Simulation summary

According to r²SCAN, La12MgCu5 (Immm) has a 5d-projected electron count per La site in the occupied bands of 2.3, an occupied La 5d band center relative to the Fermi level of -1.23 eV, a 4f-projected electron count per La site in the occupied bands of 0.1, an occupied La 4f band center relative to the Fermi level of -1.08 eV, a 3d-projected electron count per Cu site in the occupied bands of 9.6 and an occupied Cu 3d band center relative to the Fermi level of -3.35 eV.
According to r²SCAN, ordered Rb0.5Li0.5HgF4 (P-1) has a density of states effective mass for electrons of 17 m_0, an effective density of states in the conduction band at 300 K of 1.7e+21 per cm³, a splitting between the lowest CB and the next like-spin CB of 2.98 eV, a hole effective mass mh* of 14 m_0, a hole DOS mass mdh of 11 m_0 and an effective valence band density of states (300 K) of 9.6e+20 per cm³.
According to r²SCAN, Sc2Ni3Pt3 (Pmmm) has a DOS at the Fermi level (SOC included) of 0.53 per eV per atom and a SOC-corrected cohesive energy of 5.44 eV atom⁻¹.
According to r²SCAN, Al3Cu2NiSc2Y (Amm2) has a 3d-projected electron count per Cu site in the occupied bands of 9.7, an occupied Cu 3d band center relative to the Fermi level of -3.44 eV, a 3p-projected electron count per Al site in the occupied bands of 2.6 and an occupied Al 3p band center relative to the Fermi level of -2.68 eV.
According to r²SCAN, AuYSi (P6_3/mmc) has an unscreened plasma frequency of 3.58 eV, a Fermi velocity vF (rms) of 4.66 ×10⁵ m/s, a ρ0 × λ of 21.1 ×10⁻¹⁶ Ω m², a minimum plasma frequency of 3.05 eV, a ħω_p (max) of 3.81 eV and a ρ × λ (best axis) of 20.5 ×10⁻¹⁶ Ω m².
At the r²SCAN level, InHf2P3O12 (R-3c) shows a band gap pressure coefficient of -2.2 meV/GPa, a calculated hydrostatic deformation potential of the gap (dE_g/dlnV) of 0.28 eV, a calculated rate of change of the minimum vertical gap with the natural logarithm of volume of 0.28 eV and a bulk modulus (K) of 131 GPa.
According to r²SCAN+rVV10, CuGd2KSe4 (Cmcm) has a Gd NQCC (absolute value) of 42.9 MHz, a highest-frequency Gd NQR line of 21.6 MHz, a Vzz(Cu) of 2.39 ×10²¹ V/m², an asymmetry parameter of the electric field gradient at Cu of 0.90, a Cu NQCC (absolute value) of 12.7 MHz and a highest-frequency Cu NQR line of 7.16 MHz.
At the r²SCAN+rVV10 level, GdI3·9H2O (Pmmn) shows a Gd magnetic moment of 6.91 Bohr magnetons.
According to r²SCAN+SOC, C17H15CdNO6 (C2/c) has a SOC-induced valence-band spin splitting of 0.00 meV, a valence-band spin-splitting constant of 0.00 eV Å, a spin-orbit-induced spin splitting in the conduction band of 0.00 meV and a conduction-band spin-splitting coefficient α of 0.00 eV Å.
According to r²SCAN, Nb12MoIn3 (Pmmm) has a 5p-projected electron count per In site in the occupied bands of 2.3 and an occupied In 5p band center relative to the Fermi level of -2.55 eV.
At the r²SCAN level, TiV2Sb (P42/mmc) shows a V/N of 16.1 Å^3/atom.
At the r²SCAN level, Ni15Fe4Ge (P4/mmm) shows a Bader volume averaged over Fe sites of 10.1 Å3, a Bader volume averaged over Ni sites of 11.0 Å3 and a Bader volume averaged over Ge sites of 12.5 Å3.
According to r²SCAN, InRhDy (P-62m) has a reflectance at a wavelength of 450 nm of 53 %, a reflectance at a wavelength of 550 nm of 47 %, a reflectance at a wavelength of 633 nm of 46 % and a reflectance at a wavelength of 650 nm of 48 %.
At the r²SCAN level, Hf2ON2 (P1) shows a me* (21° from [110]) of 0.62 m_0, a me* (6° from [1−11]) of 0.68 m_0 and a me* (15° from [011]) of 0.74 m_0.
According to r²SCAN, DyNaS2 (R-3m) has a conduction-band effective mass of 0.54 m_0.
According to r²SCAN, AlFe14Ge (Cmmm) has a net spin moment of 2.24 Bohr magnetons per atom.